First-principles data

When Zr$_{2}$TiGaC [Cmcm] is calculated with TM, the DOS within ~0.4 eV of E$_{F}$ is 0.745 states/eV per atom.

We ran MS1 on W$_{3}$TaMo$_{2}$Al$_{2}$ [Pmm2] and found that its DOS within ~0.4 eV of E$_{F}$ is 0.350 states/eV per atom and its mixing energy relative to W$_{3}$Mo$_{3}$Al$_{2}$ and W$_{3}$Ta$_{3}$Al$_{2}$ in the Pmm2 structure is -21.74 meV/atom.

We ran HSE06 on TaAl$_{2}$ [Pnma] and found that its DOS within ~0.4 eV of E$_{F}$ is 0.317 states/eV per atom.

We ran r²SCAN+SOC on a Ta atom occupying a Nb lattice site (TaNb) in NbMo$_{2}$CrC$_{2}$ [P3m1] (sublattice concentration 1/4) (remark: doubtful: the average over energy may be far from the value at the Fermi level itself, and can even change the other way) and found that its DOS within ~0.4 eV of E$_{F}$ is 0.553 states/eV per atom.